r2SCAN predicts that the (10-14) surface of rhombohedral CaGe(BO<sub>3</sub>)<sub>2</sub> (#148) has a surface energy of 0.8 J/m².

PBEsol gives the (10-14) surface of rhombohedral Sc<sub>7</sub>As<sub>4</sub>Te<sub>3</sub> (#166) a surface energy of 1.0 J/m².

r2SCAN predicts that the (001) surface of monoclinic PbGdFeTiO<sub>6</sub> (#7) has a surface energy of 1.0 J/m².

r2SCAN predicts that the (111) surface of rock-salt LaO (#225) has a surface energy of 1.1 J/m².

PBEsol predicts that the (110) surface of Mg3GeBr3 (Pm-3m) has a surface energy of 0.2 J/m².

r2SCAN predicts that the (110) surface of tetragonal Ba<sub>2</sub>BiO<sub>4</sub> (#139) has a surface energy of 0.5 J/m².

r2SCAN predicts that the (21-31) surface of hexagonal IrB (#187) has a surface energy of 2.1 J/m².

r2SCAN predicts that the (101) surface of tetragonal ordered W<sub>0.5</sub>Mo<sub>0.5</sub>Si<sub>2</sub> (#123) has a surface energy of 2.3 J/m².

r2SCAN+rVV10 gives the (011) surface of Cs2InAsTe (Ima2) a surface energy of 0.2 J/m².

r2SCAN+rVV10 predicts that the (100) surface of orthorhombic Cs<sub>3</sub>TaTe<sub>4</sub> (#62) has a surface energy of 0.3 J/m².

r2SCAN+rVV10 gives a BeHgTe2(101) slab (I-42d, #122) a surface energy of 0.6 J/m².

r2SCAN+rVV10 predicts that the (201) surface of orthorhombic KNaLi<sub>2</sub>Mg<sub>2</sub>Si<sub>2</sub>S<sub>8</sub> (#29) has a surface energy of 0.5 J/m².

r2SCAN gives the (111) surface of orthorhombic CdTi<sub>2</sub>O<sub>5</sub> (#63) a surface energy of 0.9 J/m².

r2SCAN predicts that the (011) surface of monoclinic Cu<sub>4</sub>B<sub>4</sub>TeSe<sub>7</sub> (#3) has a surface energy of 0.3 J/m².

r2SCAN gives the (11-22) surface of hexagonal MoZn<sub>2</sub> (#194) a surface energy of 2.0 J/m².

PBEsol predicts that the (0001) surface of rhombohedral BaPt<sub>2</sub>Au (#166) has a surface energy of 0.8 J/m².

r2SCAN predicts that the (331) surface of cubic Sm<sub>2</sub>RhAg (#225) has a surface energy of 1.0 J/m².

r2SCAN gives the (012) surface of monoclinic Hg<sub>2</sub>Ga<sub>4</sub>GeSiP<sub>8</sub> (#6) a surface energy of 0.7 J/m².

r2SCAN gives the (112) surface of tetragonal ZrCdTl<sub>6</sub> (#123) a surface energy of 0.4 J/m².

r2SCAN predicts that the (01-12) surface of rhombohedral Cs<sub>2</sub>NaAs<sub>3</sub>O<sub>9</sub> (#146) has a surface energy of 0.2 J/m².

r2SCAN predicts that the (001) surface of tetragonal HfTa<sub>2</sub>N (#129) has a surface energy of 2.0 J/m².

r2SCAN predicts that the (01-12) surface of NbBe2C2 (P-3m1) has a surface energy of 1.9 J/m².

r2SCAN predicts that the (041) surface of orthorhombic BaPd<sub>4</sub>Sb<sub>3</sub> (#63) has a surface energy of 0.6 J/m².

r2SCAN+rVV10 predicts that the (21-30) surface of hexagonal YRu<sub>3</sub>B<sub>2</sub> (#191) has a surface energy of 2.7 J/m².

r2SCAN+rVV10 predicts that the (100) surface of triclinic LiW<sub>2</sub>O<sub>4</sub>I<sub>2</sub>Br<sub>3</sub> (#2) has a surface energy of 0.1 J/m².

r2SCAN gives the (111) surface of orthorhombic Ta<sub>2</sub>NbB<sub>2</sub> (#65) a surface energy of 2.9 J/m².

r2SCAN gives the (100) surface of tetragonal GdYH<sub>2</sub>O<sub>2</sub> (#115) a surface energy of 1.1 J/m².

r2SCAN+D3 predicts that the (3-1-21) surface of rhombohedral Sr<sub>2</sub>ZnTaO<sub>6</sub> (#148) has a surface energy of 1.1 J/m².

r2SCAN gives the (110) surface of orthorhombic CoFe<sub>4</sub>Te<sub>4</sub> (#25) a surface energy of 0.8 J/m².

r2SCAN gives the (102) surface of tetragonal ZnAu<sub>2</sub>SiTe<sub>4</sub> (#82) a surface energy of 0.2 J/m².

r2SCAN predicts that a CuB3P2S2(100) slab (P-4m2, #115) has a surface energy of 1.1 J/m².

r2SCAN+rVV10 gives the (10-10) surface of trigonal Cs<sub>2</sub>BiTe<sub>2</sub>I (#164) a surface energy of 0.3 J/m².